Simulation summary

At the harmonic transition-state theory on rev-vdW-DF2 level, the reaction Ir(MeCp)(chd)* → Ir(cyclo[C(CH2)CHCHCHCH])(chd)* + H* on Ir(111) precovered with 5.6 NH per nm² (1.61 nm² cell, chd: 1,3-cyclohexadiene) (remark: this method missed its lab check on clean surfaces' barriers; the layer has a lower arrangement that the search missed; the barrier may be too high, as the path starts above the reactants' lowest state; the search may have missed a lower arrangement of the layer; may be too fast, as any rise to the separated fragments isn't counted) shows a log10 of the rate constant of the forward reaction in s⁻¹ at 200 °C of 0.8, a log10 of the rate constant of the forward reaction in s⁻¹ at 300 °C of 2.9, a log10 of the rate constant of the forward reaction in s⁻¹ at 400 °C of 4.3 and a log10 of the reactive sticking coefficient at 300 °C, neglecting site blocking by the layer of -6.9.

At the harmonic transition-state theory on optB88-vdW//rev-vdW-DF2 level, the reaction Mo(CH2CHCH2)Cp(CO)2* → MoCp(CO)2* + CH2CHCH2* on Mo(110) (remark: the same calculation in rev-vdW-DF2 missed its lab check on barriers; it probably has a faster way to split; only an estimate, as no saddle converged) shows a log10 of the rate constant of the forward reaction in s⁻¹ at 200 °C of 11.7, a log10 of the rate constant of the forward reaction in s⁻¹ at 300 °C of 12.0, a log10 of the rate constant of the forward reaction in s⁻¹ at 400 °C of 12.1, a log₁₀(k_−1/s⁻¹), reverse step, per site with θ = 1 for each reacting adsorbate, T = 300 °C of -0.4 and a log10 γ at 300 °C, γ = reaction probability per gas-surface collision of 0.0.

According to harmonic transition-state theory on rev-vdW-DF2, PH* → H* + P* on Ru(0001) (remark: this method missed its lab check on barriers) has a log10 of the rate constant of the forward reaction in s⁻¹ at 200 °C of 12.5, a log10 of the rate constant of the forward reaction in s⁻¹ at 300 °C of 12.7, a log10 of the rate constant of the forward reaction in s⁻¹ at 400 °C of 12.8 and a log₁₀(k_−1/s⁻¹), reverse step, per site with θ = 1 for each reacting adsorbate, T = 300 °C of 7.3.

At the harmonic transition-state theory on optB88-vdW//rev-vdW-DF2 level, the reaction Rh(C2H4)2(Cp)* → Rh(C2H4)(Cp)* + C2H4* on Rh(111) precovered with 1.9 (Cp) per nm² (surface cell area 1.57 nm²) (remark: the same calculation in rev-vdW-DF2 missed its lab check on clean surfaces' barriers; only an estimate, as no saddle converged; may be too fast, as any rise to the separated fragments isn't counted) shows a log10 of the rate constant of the forward reaction in s⁻¹ at 200 °C of 4.5, a log10 of the rate constant of the forward reaction in s⁻¹ at 300 °C of 6.4 and a log10 of the rate constant of the forward reaction in s⁻¹ at 400 °C of 7.7.